Computed values

| Crystal | System | Functional | Remark | Result |
|---|---|---|---|---|
| the reaction CH4* → CH3* + H* on Si-terminated C54-TiSi2(111) precovered with 10.3 CH3 per nm² | 1.36 nm² cell | rev-vdW-DF2 | this method missed its lab check on clean surfaces' barriers; the layer has a lower arrangement that the search missed; the barrier may be too high, as the path starts above the reactants' lowest state; the surface itself rearranges; counts from the reactant's rearranged layer; the top may be too high, as its layer is in a higher form than the reactant's; may include a further rebuilding of the surface | E<sub>a</sub>,app (from the gas-phase reactant) 3.07 eV; ΔE<sub>TS</sub> relative to the clean surface (gas-phase reference for both) 1.82 eV |
| dissociative step Si<sub>2</sub>Cl<sub>6</sub>* → 2 SiCl<sub>3</sub>* on the Si-terminated TaSi<sub>2</sub>(10-12) slab precovered to 7.9 Cl nm⁻² | 1.53 nm² cell | RPBE//rev-vdW-DF2 | the barrier may be too high, as the path starts above the reactants' lowest state; the surface itself rearranges; counts from the reactant's rearranged layer; the top may be too high, as its layer is in a higher form than the reactant's; may include a further rebuilding of the surface; DFT didn't follow the whole path | E<sub>a</sub>,app (from the gas-phase reactant) 4.82 eV; ΔE<sub>TS</sub> relative to the clean surface (gas-phase reference for both) 3.15 eV |
| surface reaction NH<sub>3</sub>* → NH<sub>2</sub>* + H* over Ru(0001) at a Me-amd coverage of 1.9 per nm² | 1.59 nm² cell, Me-amd: N,N'-dimethylacetamidinate | r2SCAN+rVV10//rev-vdW-DF2 | the same calculation in rev-vdW-DF2 missed its lab check on clean surfaces' barriers; any barrier to entering the layer is left out | E<sub>a</sub>,app (from the gas-phase reactant) 0.27 eV |
| Rh(acac)(CO)<sub>2</sub>_ad → Rh(CH<sub>3</sub>C(O)CHC(CH<sub>2</sub>)O)(CO)<sub>2</sub>_ad + H_ad on rhodium (111) bearing 6.4 preadsorbed CH<sub>3</sub> per nm² | 1.57 nm² cell, acac: acetylacetonate | optB88-vdW//rev-vdW-DF2 | the same calculation in rev-vdW-DF2 missed its lab check on clean surfaces' barriers; the barrier may be too high, as the path starts above the reactants' lowest state; any barrier to entering the layer is left out | E<sub>a</sub>,app (from the gas-phase reactant) -1.34 eV |
| dissociation of adsorbed N<sub>2</sub>H<sub>4</sub> into adsorbed NH<sub>2</sub>NH and H on CO-precovered Ir(111) (7.8 CO per nm²) | 1.03 nm² cell | rev-vdW-DF2 | this method missed its lab check on clean surfaces' barriers; the layer rearranges into a higher form than its reference, and a lower one may exist; any barrier to entering the layer is left out | E<sub>a</sub>,app (from the gas-phase reactant) -0.62 eV |
| surface reaction SiI<sub>3</sub>N(C(CH<sub>3</sub>)(NCH(CH<sub>3</sub>)<sub>2</sub>))(CH(CH<sub>3</sub>)<sub>2</sub>)(ads) → iPr-amd(ads) + SiI<sub>3</sub>(ads) on the Co/Si termination of CoSi<sub>2</sub>(110) | iPr-amd: N,N'-diisopropylacetamidinate | rev-vdW-DF2 | this method missed its lab check | E<sub>a</sub>,app (from the gas-phase reactant) 0.37 eV |
| the reaction MoO2Br2* → MoO2Br* + Br* on Si-terminated tetragonal MoSi2(112) precovered with 7.3 H per nm² | 1.24 nm² cell | optB88-vdW//rev-vdW-DF2 | the same calculation in rev-vdW-DF2 missed its lab check on clean surfaces' barriers; the saddle has no imaginary mode on a rigid slab; the surface itself rearranges; the layer rearranges into a higher form than its reference, and a lower one may exist | E<sub>a</sub>,app (from the gas-phase reactant) -2.10 eV; ΔE<sub>TS</sub> relative to the clean surface (gas-phase reference for both) 0.85 eV |
| the reaction CH3CH2OH* → CH3CH2O* + H* on Mo(110) precovered with 1.8 CH2CHCHCH2 per nm² | 1.12 nm² cell | rev-vdW-DF2 | this method missed its lab check on clean surfaces' barriers; the layer has a lower arrangement that the search missed; any barrier to entering the layer is left out | E<sub>a</sub>,app (from the gas-phase reactant) -0.57 eV |
| SiH<sub>3</sub>CH<sub>3</sub>(ads) → SiH<sub>2</sub>CH<sub>3</sub>(ads) + H(ads) on Si-terminated NbSi<sub>2</sub>(10-12), CH<sub>3</sub>-precovered at 7.8 nm⁻² | 1.53 nm² cell | rev-vdW-DF2 | this method missed its lab check on clean surfaces' barriers; the barrier may be far too high, as the path may not begin at the reactant's lowest pose; the surface itself rearranges; the layer rearranges into a higher form than its reference, and a lower one may exist; may include a further rebuilding of the surface; any barrier to entering the layer is left out | E<sub>a</sub>,app (from the gas-phase reactant) 0.09 eV |
| SiH<sub>4</sub>* → SiH<sub>3</sub>* + H* step on Ni/Si-terminated NiSi(111) carrying 1.9 preadsorbed N,N'-dimethylacetamidinate (Me-amd) ligands per nm² | 1.54 nm² cell, Me-amd: N,N'-dimethylacetamidinate | optB88-vdW//rev-vdW-DF2 | the same calculation in rev-vdW-DF2 missed its lab check on clean surfaces' barriers; the search may have missed a lower arrangement of the layer | E<sub>a</sub>,app (from the gas-phase reactant) 0.17 eV |
| elementary step AlCl₃* → AlCl₂* + Cl* on Al₃Ta(110) (Al termination) with CH₃O pre-adsorbed at 8.6 per nm² | A = 1.4 nm² | RPBE//rev-vdW-DF2 | the saddle has no imaginary mode on a rigid slab; the surface itself rearranges; counts from the reactant's rearranged layer; the top may be too high, as its layer is in a higher form than the reactant's | E<sub>a</sub>,app (from the gas-phase reactant) 3.50 eV |
| reaction Co(tmeda)Cl2* → Co(CH3N(CH2)CH2CH2N(CH3)CH3)Cl2* + H* on Co/Si-terminated CoSi(100) precovered with 14.1 Si per nm² | 1.56 nm² cell, tmeda: tetramethylethylenediamine | r2SCAN+rVV10//rev-vdW-DF2 | the same calculation in rev-vdW-DF2 missed its lab check on clean surfaces' barriers; the surface itself rearranges; the energy of spin polarization is rev-vdW-DF2's; the slab's lower magnetic state isn't used | E<sub>a</sub>,app (from the gas-phase reactant) 0.27 eV |
| reaction Ti(CH3)Cl3* → TiCl3* + CH3* on Al-terminated γ-TiAl(110) precovered with 17.5 Al per nm² | 1.37 nm² cell | RPBE//rev-vdW-DF2 | the path may rise further; only an estimate, as no saddle converged | E<sub>a</sub>,app (from the gas-phase reactant) 0.38 eV |
| surface reaction SiH<sub>2</sub>F<sub>2</sub>* → SiH<sub>2</sub>F* + F* over ZrSi<sub>2</sub>(021), Si-terminated, axes c < a < b | - | RPBE//rev-vdW-DF2 | DFT didn't follow the whole path | E<sub>a</sub>,app (from the gas-phase reactant) 0.78 eV |
| TiF<sub>4</sub>* ⟶ TiF<sub>3</sub>* + F* on a 15.0 nm⁻² F-precovered, Al-terminated Al<sub>3</sub>Ti(110) surface | 1.4 nm² cell | optB88-vdW//rev-vdW-DF2 | the same calculation in rev-vdW-DF2 missed its lab check on clean surfaces' barriers; the layer has a lower arrangement that the search missed; the surface itself rearranges; the layer rearranges into a higher form than its reference, and a lower one may exist; may include a further rebuilding of the surface; a lower path, on which other bonds change too, may exist; only an estimate, as no saddle converged | E<sub>a</sub>,app (from the gas-phase reactant) 1.88 eV |
| the reaction Ni(CH2CHCH2)2* → Ni(CH2CHCH2)(CH2CCH2)* + H* on Si-terminated NiSi2(111) precovered with 7.8 Cl per nm² | 1.15 nm² cell | RPBE//rev-vdW-DF2 | the surface itself rearranges; the layer rearranges into a higher form than its reference, and a lower one may exist | E<sub>a</sub>,app (from the gas-phase reactant) 4.00 eV |
| the reaction Ru(acac)2(CO)2* → Ru(acac)(CO)2* + acac* on Al-terminated RuAl(100) precovered with 2.5 CH3 per nm² | 1.61 nm² cell, acac: acetylacetonate | RPBE//rev-vdW-DF2 | any barrier to entering the layer is left out | E<sub>a</sub>,app (from the gas-phase reactant) -0.78 eV |
| WO<sub>2</sub>Cl<sub>2</sub>(ads) → WO<sub>2</sub>Cl(ads) + Cl(ads) on WSi<sub>2</sub>(112) (tetragonal, Si termination, I precoverage 5.6 nm⁻²) | 1.24 nm² cell | rev-vdW-DF2 | this method missed its lab check on clean surfaces' barriers; the saddle has no imaginary mode on a rigid slab; the surface itself rearranges; counts from the reactant's rearranged layer; the top may be too high, as its layer is in a higher form than the reactant's; may include a further rebuilding of the surface | E<sub>a</sub>,app (from the gas-phase reactant) -0.70 eV; ΔE<sub>TS</sub> relative to the clean surface (gas-phase reference for both) 1.48 eV |
| Si<sub>3</sub>H<sub>8</sub>(ads) → SiH<sub>3</sub>SiHSiH<sub>3</sub>(ads) + H(ads) on Si-terminated IrSi(011), axes b < a < c, at an F precoverage of 5.1 nm⁻² | 1.57 nm² cell | r2SCAN+rVV10//rev-vdW-DF2 | the same calculation in rev-vdW-DF2 missed its lab check on clean surfaces' barriers; any barrier to entering the layer is left out; the saddle is mainly another motion than the bond's breaking | E<sub>a</sub>,app (from the gas-phase reactant) -0.98 eV |